{"formula": "Al4MoTi", "sg": "F222, orthorhombic", "xc": "PET-OMat-S (machine-learned potential)", "formation energy per atom [eV/atom]": -0.20}
{"formula": "WLi8O6", "sg": "R-3, rhombohedral", "xc": "DFT (PBEsol)", "formation energy per atom [eV/atom]": -1.88}
{"formula": "In3P2Sb", "sg": "I-4m2, tetragonal", "xc": "DFT (PBE)", "formation energy per atom [eV/atom]": -0.15}
{"formula": "ZrV9", "sg": "P-6m2, hexagonal", "xc": "AM05", "formation energy per atom [eV/atom]": 0.36}
{"formula": "WNb2Ge6", "sg": "C222, orthorhombic", "xc": "RPBE", "formation energy per atom [eV/atom]": -0.11}
{"formula": "Al2Cu3Ru3", "sg": "R-3m, rhombohedral", "xc": "DFT (r2SCAN)", "formation energy per atom [eV/atom]": -0.12}
{"formula": "MoTa", "sg": "P4/nmm, tetragonal", "xc": "LAK", "formation energy per atom [eV/atom]": -0.13}
{"formula": "CdZn3O4", "sg": "P3m1", "xc": "DFT (PBE)", "formation energy per atom [eV/atom]": -1.30}
{"formula": "Pd3TeSe5", "sg": "P3m1, trigonal", "xc": "DFT (LDA)", "remark": "doubtful: it includes the strain energy of another functional's geometry", "formation energy per atom [eV/atom]": -0.34}
{"formula": "Zn2SnO3", "sg": "P63mc, hexagonal", "xc": "DFT (PBEsol)", "formation energy per atom [eV/atom]": -1.27}
{"formula": "Fe4C", "sg": "Pm-3m, cubic", "case": "spin-polarized, FM", "xc": "DFT (PBE)", "formation energy per atom [eV/atom]": 0.12}
{"formula": "SnZrBa4O8", "sg": "C2/m, monoclinic", "xc": "WC", "formation energy per atom [eV/atom]": -3.02}
{"formula": "Pb3Ge5", "sg": "Cm, monoclinic", "xc": "DFT (PBE)", "formation energy per atom [eV/atom]": 0.24}
{"formula": "AlCo8Ta3", "sg": "C2/m, monoclinic", "xc": "PET-OMat-S (machine-learned potential)", "formation energy per atom [eV/atom]": -0.28}
{"formula": "NaInSe", "sg": "P4/mmm, tetragonal", "xc": "SevenNet-l3i5 (machine-learned potential)", "formation energy per atom [eV/atom]": -0.48}
{"formula": "WMoSe4", "sg": "P-3m1, trigonal", "xc": "rSCAN", "remark": "doubtful: it includes the strain energy of another functional's geometry", "formation energy per atom [eV/atom]": -0.68}
{"formula": "HfZrO4", "sg": "P-4m2", "xc": "DFT (PBE)", "remark": "doubtful: it includes the strain energy of another functional's geometry", "formation energy per atom [eV/atom]": -3.47}
{"formula": "IrV2RuO6", "sg": "R3", "xc": "DFT (r2SCAN)", "formation energy per atom [eV/atom]": -1.75}
{"formula": "Ba2VNiO6", "sg": "P4/mmm", "xc": "DFT (PBEsol)", "remark": "doubtful: it includes the strain energy of another functional's geometry", "formation energy per atom [eV/atom]": -2.23}
{"formula": "La2NP", "sg": "R-3m", "xc": "DFT (PBE)", "formation energy per atom [eV/atom]": -1.33}
{"formula": "InBiSe2Te", "sg": "R3m, rhombohedral", "xc": "DFT (LDA)", "formation energy per atom [eV/atom]": -0.33}
{"formula": "Pt2CoRuSi8", "sg": "P2/m, monoclinic", "xc": "DFT (LDA)", "formation energy per atom [eV/atom]": -0.52}
{"formula": "FeNi", "sg": "R-3m, rhombohedral", "xc": "revPBE", "formation energy per atom [eV/atom]": -0.01}
{"formula": "Mo2NbTaP4", "sg": "Pmm2, orthorhombic", "xc": "LAK", "remark": "doubtful: it includes the strain energy of another functional's geometry", "formation energy per atom [eV/atom]": -0.79}
{"formula": "HfTiPb2O6", "sg": "P4mm, tetragonal", "xc": "SevenNet-0 (machine-learned potential)", "formation energy per atom [eV/atom]": -2.46}
{"formula": "NbZrNO3", "sg": "P21, monoclinic", "xc": "SCAN", "remark": "doubtful: it includes the strain energy of another functional's geometry", "formation energy per atom [eV/atom]": -2.80}
{"formula": "CaIn", "sg": "I4/mmm", "xc": "RPBE", "remark": "doubtful: it includes the strain energy of another functional's geometry", "formation energy per atom [eV/atom]": -0.42}
{"formula": "PtMnAs", "sg": "F-43m, cubic", "case": "spin-polarized, FM", "xc": "DFT (PBE)", "remark": "doubtful: it includes the strain energy of another functional's geometry", "formation energy per atom [eV/atom]": -0.27}
{"formula": "BeSiCO", "sg": "Amm2", "xc": "AM05", "remark": "doubtful: it includes the strain energy of another functional's geometry", "formation energy per atom [eV/atom]": -0.93}
{"formula": "Ga3Pd4Si", "sg": "R3, rhombohedral", "xc": "PET-MAD-S 1.6 (machine-learned potential)", "formation energy per atom [eV/atom]": -0.63}
{"formula": "Ga2AlP2As", "sg": "Imm2, orthorhombic", "xc": "DFT (PBE)", "formation energy per atom [eV/atom]": -0.45}
{"formula": "Hf2CaSrO6", "sg": "I-42m, tetragonal", "xc": "optB88-vdW", "remark": "doubtful: it includes the strain energy of another functional's geometry", "formation energy per atom [eV/atom]": -3.73}